First-principles data

Within DFT (PBEsol), Ga2PAs in P3m1 (+2.4% biaxial strain in the (0001) plane, other dimensions held) (remark: without LO-TO splitting) is found to have a highest phonon wavenumber at q = 0 (without LO–TO splitting) of 336 cm^-1.
GaVS2Se2 in P-6m2 was studied in r2SCAN+rVV10, where its net spin moment equals 0.27 μB/atom.